{"compound": "hexagonal MoTe2(0001)/cubic PbTe(111) heterojunction", "method": "r2SCAN+rVV10 with HSE06 band edges", "valence band step from PbTe to MoTe2 [eV]": -0.725, "conduction band step from PbTe to MoTe2 [eV]": 0.0980}
{"compound": "face-centered cubic Ag(111)/rhombohedral ZnGeO3(0001)", "method": "r2SCAN+rVV10", "closest atomic contact across the interface [Å]": 2.70, "interface dipole barrier [eV]": -0.0379}
{"compound": "Fm-3m MgS(100) on F-43m NbRuSb(110)", "method": "r2SCAN+rVV10", "work per unit area to separate the interface into two free surfaces [J/m²]": 1.11, "closest atomic contact across the interface [Å]": 2.56, "interface dipole barrier [eV]": -0.745}
{"compound": "rock-salt TmN(100)/orthorhombic AlGaN2(100) [wurtzite (11-20)]", "method": "r2SCAN+rVV10", "work per unit area to separate the interface into two free surfaces [J/m²]": 1.20, "closest atomic contact across the interface [Å]": 2.00, "interface dipole barrier [eV]": -1.07}
{"compound": "Al2BiSb", "space_group": "I-42d, no. 122", "method": "r2SCAN+rVV10", "cell volume per atom [Å3/atom]": 30}
{"compound": "monoclinic ZnSiO3(100)/cubic BN(111)B heterojunction", "method": "r2SCAN+rVV10 with HSE06 band edges", "valence band step from BN to ZnSiO3 [eV]": -4.42, "conduction band step from BN to ZnSiO3 [eV]": -4.67}
{"compound": "P-3m1 La2O2Se(0001) on Pm-3m BaSnO3(100), fit 3", "method": "r2SCAN+rVV10", "work per unit area to separate the interface into two free surfaces [J/m²]": 1.43, "closest atomic contact across the interface [Å]": 2.02, "interface dipole barrier [eV]": -0.232}
{"compound": "rhombohedral Sr3P2O8(01-12)/cubic AlSb(110) heterojunction", "method": "r2SCAN+rVV10 with HSE06 band edges", "valence band step from AlSb to Sr3P2O8 [eV]": -3.36, "conduction band step from AlSb to Sr3P2O8 [eV]": 2.62}
{"compound": "Ti3Hf on an amorphous Al2O3 substrate", "method": "r2SCAN", "remark": "a learned potential made the glass; this method failed a lab check: effective work function on HfO₂", "effective workfunction Φ_eff [eV]": 3.69}
{"compound": "GaP/InAlP (18.75% In) heterojunction on Al0.25Ga0.75P(001)", "method": "HSE06 + spin-orbit coupling", "conduction band step from GaP to In0.1875Al0.8125P [eV]": -0.510, "valence band step from In0.1875Al0.8125P to GaP [eV]": 0.394, "calculated band gap of GaP [eV]": 2.20, "calculated band gap of In0.1875Al0.8125P [eV]": 2.08}
{"compound": "tetragonal ZnF2(101)/monoclinic Nb2O5(100)", "method": "r2SCAN+rVV10", "work per unit area to separate the interface into two free surfaces [J/m²]": 1.99, "closest atomic contact across the interface [Å]": 2.00, "interface dipole barrier [eV]": 0.00537}
{"compound": "cubic ZnGa2O4(100)/cubic PtP2(100) heterojunction", "method": "r2SCAN+rVV10 with HSE06 band edges", "valence band step from PtP2 to ZnGa2O4 [eV]": -3.58, "conduction band step from PtP2 to ZnGa2O4 [eV]": -0.919}
{"compound": "trigonal BaMg2Sb2(10-11) covered by orthorhombic W2C(101)", "method": "r2SCAN+rVV10 with HSE06 band edges", "remark": "this method failed a lab check: a barrier's change between two metals on one substrate", "electron barrier height [eV]": 0.0733, "hole barrier height [eV]": 1.09}
{"compound": "Cu(100)/1L-PdSe2", "method": "r2SCAN+rVV10", "remark": "the sheet didn't stay whole", "unrelaxed work of adhesion [J/m²]": 1.98, "equilibrium interlayer distance d_eq [Å]": 1.87, "work function Φ of the contact [eV]": 4.59, "sheet-induced vacuum level shift [eV]": 0.529}
{"compound": "tetragonal Sn(100)/tetragonal Ti5Te4(110), coincidence cell 2", "method": "r2SCAN+rVV10", "work per unit area to separate the interface into two free surfaces [J/m²]": 0.775, "closest atomic contact across the interface [Å]": 2.94, "contact potential difference Φ(Sn) − Φ(Ti5Te4) [eV]": 0.121}
{"compound": "MnFeGa", "space_group": "Pnma, no. 62", "method": "r2SCAN", "rigidity modulus [GPa]": 70, "Young modulus [GPa]": 178}
{"compound": "orthorhombic InS(010)/tetragonal BaTiO3(210) heterojunction", "method": "r2SCAN+rVV10 with HSE06 band edges", "valence band step from BaTiO3 to InS [eV]": 0.813, "conduction band step from BaTiO3 to InS [eV]": -0.584}
{"compound": "NaCdAlF6", "space_group": "Pnma, no. 62", "method": "r2SCAN", "rigidity modulus [GPa]": 28, "Young modulus [GPa]": 74}
{"compound": "LaNi2Al5", "space_group": "Immm, no. 71", "method": "r2SCAN", "cell volume per atom [Å3/atom]": 17}
{"compound": "orthorhombic P(010)/trigonal Rb2PtC2(10-10) heterojunction", "method": "r2SCAN+rVV10 with HSE06 band edges", "valence band step from Rb2PtC2 to P [eV]": 0.00887, "conduction band step from Rb2PtC2 to P [eV]": -1.09}
{"compound": "Im-3m Li(110) on P6/mmm ThIr5(10-10), fit 4", "method": "r2SCAN+rVV10", "work per unit area to separate the interface into two free surfaces [J/m²]": 2.83, "closest atomic contact across the interface [Å]": 2.49, "contact potential difference Φ(Li) − Φ(ThIr5) [eV]": -2.35}
{"compound": "monolayer SnSe2 stacked on monolayer ZrNCl", "method": "r2SCAN+rVV10", "binding energy between the layers [meV/Å²]": 12.1, "van der Waals gap [Å]": 3.46, "interfacial dipole step ΔV [eV]": 0.0560}
{"compound": "hexagonal WS2(0001)/tetragonal Cu2HgSiTe4(103)", "method": "r2SCAN+rVV10", "work per unit area to separate the interface into two free surfaces [J/m²]": 0.252, "closest atomic contact across the interface [Å]": 2.31, "interface dipole barrier [eV]": -0.278}
{"compound": "AlGaN (18.75% Al)/In0.25Al0.6875Ga0.0625N heterojunction on Al0.1875Ga0.8125N(10−10)", "method": "HSE06 + spin-orbit coupling", "calculated band gap of Al0.1875Ga0.8125N [eV]": 3.62, "calculated band gap of In0.25Al0.6875Ga0.0625N [eV]": 3.63}
{"compound": "triclinic In4Sn3O12(001) covered by CsCl-type NdHg(110), coincidence cell 2", "method": "r2SCAN+rVV10 with HSE06 band edges", "remark": "this method failed a lab check: a barrier's change between two metals on one substrate; 4f levels left out", "electron barrier height [eV]": -0.824, "hole barrier height [eV]": 3.60}
{"compound": "tetragonal BaS3(100)/cubic RbBr(100), coincidence cell 2", "method": "r2SCAN+rVV10", "work per unit area to separate the interface into two free surfaces [J/m²]": 0.263, "closest atomic contact across the interface [Å]": 3.25, "interface dipole barrier [eV]": 0.945}
{"compound": "rhombohedral RbYS2(10-14)/SiO2(100) [I-42d]", "method": "r2SCAN+rVV10", "work per unit area to separate the interface into two free surfaces [J/m²]": 0.601, "closest atomic contact across the interface [Å]": 2.13, "interface dipole barrier [eV]": -2.10}
{"compound": "Sc6Sn2O", "space_group": "Fm-3m", "method": "r2SCAN", "remark": "the crystal is unstable", "exothermicity of the reaction with Mg(s) [eV per Mg atom]": 0.63}
{"compound": "delafossite PtCoO2(0001)/olivine-type BeAl2O4(010)", "method": "r2SCAN+rVV10", "closest atomic contact across the interface [Å]": 2.01, "interface dipole barrier [eV]": -0.119}
{"compound": "monolayer MgCl2 stacked on monolayer GaTe", "method": "r2SCAN+rVV10", "binding energy between the layers [meV/Å²]": 9.39, "van der Waals gap [Å]": 3.61, "interfacial dipole step ΔV [eV]": -0.120}
{"compound": "cubic ScPtSb(110) covered by cubic CoSi(110)", "method": "r2SCAN+rVV10 with HSE06 band edges", "remark": "this method failed a lab check: a barrier's change between two metals on one substrate", "electron barrier height [eV]": 0.610, "hole barrier height [eV]": 0.167}
{"compound": "Pmc21 AlGaN2(100) [wurtzite (11-20)] on Cmc21 Ca3Ti2O7(110)", "method": "r2SCAN+rVV10", "work per unit area to separate the interface into two free surfaces [J/m²]": 2.57, "closest atomic contact across the interface [Å]": 1.75, "interface dipole barrier [eV]": 0.974}